Simulation summary

With r²SCAN, we obtain for Sm3SbO3 (C2/m) a bulk-to-shear modulus ratio of 2.29, a speed of sound (longitudinal) of 4.64 km/s, a transverse sound velocity of 2.44 km/s, an average sound velocity of 2.73 km/s, a Debye temp. of 299 K and a minimum lattice contribution to the thermal conductivity of 0.72 W m-1 K-1. With r2SCAN+rVV10, we obtain for Mo2TaSe4S2 (R3m, rhombohedral) a magnitude of the spin contribution to the tantalum magnetic moment in the presence of SOC of 0.25 μB and a spin contribution to the total magnetic moment with SOC of 0.57 μB per formula unit.